Ir$_{2}$CoAl$_{3}$ intermetallic in P$\bar{3}$m1, no. 164; SevenNet-l3i5 (machine-learned potential); shear modulus (Hill average): 61.20 GPa; Young's modulus (Hill average): 168.7 GPa; elastic constant C11: 324.6 GPa; elastic constant C12: 183.0 GPa; elastic constant C13: 173.8 GPa; elastic constant C33: 373.1 GPa
Ga$_{2}$InSbAs$_{2}$ in Cm, no. 8; PBEsol; shear modulus (Hill average): 32.56 GPa; Young's modulus (Hill average): 82.26 GPa; Poisson's ratio (Hill average): 0.263; Vickers hardness (empirical estimate): 4.917 GPa; longitudinal speed of sound in a polycrystal: 4.279 km/s; transverse speed of sound in a polycrystal: 2.426 km/s
Ga$_{2}$AuAg$_{3}$La$_{2}$Mg$_{2}$ in C2, no. 5; SevenNet-0 (machine-learned potential); shear modulus (Hill average): 9.71 GPa; Young's modulus (Hill average): 27.55 GPa; Poisson's ratio (Hill average): 0.419; longitudinal speed of sound in a polycrystal: 3.109 km/s; transverse speed of sound in a polycrystal: 1.158 km/s; elastic Debye temperature: 138.3 K
LuSbO4 in I41/a; vdW-DF2 (remark: doubtful: the cell is unstable against strain in DFT); shear modulus (Hill average): 43.78 GPa; Young's modulus (Hill average): 118.0 GPa; elastic constant C11: 248.9 GPa; elastic constant C12: 107.4 GPa; elastic constant C13: 69.39 GPa; elastic constant C33: 192.9 GPa